Task: estimate the r²SCAN+rVV10 result for the reaction Hf(NMe2)4 → HfC8H24N4(H)* (in which the surface's O-H bond parts, with what it took from the surface in brackets; Hf(NMe2)4 = tetrakis(dimethylamido)hafnium) at a full inhibitor layer of trichloro(propyl)silane (bound by Si(nPr)Cl3 + H* → SiC3H7Cl2* + HCl; 2.5 per nm²), less one molecule per cell, on amorphous HfO$_2$ with 6.7 OH/nm² (in-plane cell area 1.19 nm²) (remark: not checked against measurements; one patch of a glass that a learned potential made).
Answer: apparent barrier (transition state vs. separated reactants) -0.83 eV, activation energy from the adsorbed state 0.13 eV and shift of the transition-state energy by the inhibitor, inhibited less uninhibited surface, each at its best site 1.62 eV

Q: What does RPBE//rev-vdW-DF2 give for the reaction SiO* → O* + Si* on Mo/Si-terminated tetragonal MoSi2(110) (remark: not checked against measurements)?
A: The ΔE$_r$ (each adsorbed species calculated separately) is -0.50 eV.

Q: What does DD-r²SCAN give for the C–F complex (C$_{O}$–F$_{O}$) in bixbyite indium oxide (space group Ia$\bar{3}$) (lowest formation energy configuration for each q) (remark: its two charges lie on unlike sites or axes; not checked against measurements)?
A: The (1+/1−) thermodynamic transition level above the valence band edge is 3.00 eV, the pressure coefficient of the energy separation from the VBM up to the (+1/-1) level is 11 meV/GPa and the pressure coefficient of E$_C$ − ε(+1/-1) is 24 meV/GPa.

Q: What does RPBE//rev-vdW-DF2 give for the decomposition of surface-bound CHNH$_2$ to surface-bound CNH$_2$ and hydrogen adatom on Ru(10$\bar{1}$5) (remark: not checked against measurements)?
A: The ΔE$_r$ (each adsorbed species calculated separately) is -0.39 eV.

Q: What does PBEsol on r²SCAN geometries give for shear displacement of 1/2[1$\bar{1}$0] across the (111) slip plane in gallium arsenide (space group F$\bar{4}$3m) (shuffle-set slip, 2×10²⁰ conduction electrons per cubic centimeter) (remark: not checked against measurements)?
A: The unstable stacking energy, atoms relaxed only perpendicular to the fault plane is 1096 mJ/m².

Task: estimate the hybrid DFT (HSE06) result for Mn in an interstitial position in h-boron nitride (chemical potentials referenced to the elemental phases) (remark: a lower state may be missing; a hybrid suits this metal reservoir poorly; not checked against measurements).
Answer: defect formation energy at mid-gap 3.06 eV, energetically most favorable charge state, Fermi level halfway between VBM and CBM 1 e, formation energy in the +2 charge state with the Fermi level at the valence band maximum -1.63 eV, formation energy in the +1 charge state with the Fermi level at the valence band maximum 0.30 eV, formation energy in the 0 charge state with the Fermi level at the valence band maximum 3.89 eV and formation energy in the -1 charge state with the Fermi level at the valence band maximum 9.35 eV

Q: What does DFT (PBEsol) give for monoclinic ZrO$_2$, space group P21/c, doped with gadolinium (6.25% of cation sites) and containing 1.56% compensating oxygen vacancies (epitaxially strained to the (111) plane of the polar phase at +3% biaxial strain, in its own lowest-energy orientation, single Zr$_{30}$Gd$_2$O$_{63}$ SQS) (remark: not checked against measurements)?
A: The one third of the trace of the static dielectric tensor at fixed strain is 22.0, the strain-clamped static relative permittivity normal to the film, long axis at about 55° and twofold axis at about 55° to the normal, which lies in the obtuse angle is 21.9, the mean optical dielectric constant is 5.35, the smallest eigenvalue of the static ε$_r$ tensor at zero strain change is 18.2, the intermediate principal value of the clamped static dielectric tensor is 23.2 and the largest principal static relative permittivity ε^S is 24.6.

Task: estimate the r²SCAN with HSE06 band edges result for In replacing Ge in GeSi$_3$ (space group P$\bar{4}$m2) (ordered alloy, under the most favorable growth conditions for the defect, Δμ_In = 0 eV and Δμ_Ge = 0 eV relative to the elemental phases) (remark: not checked against measurements).
Answer: formation energy in the 0 charge state with the Fermi level at the valence band maximum 1.70 eV, formation energy in the -1 charge state with the Fermi level at the valence band maximum 1.74 eV and defect formation energy at mid-gap 1.27 eV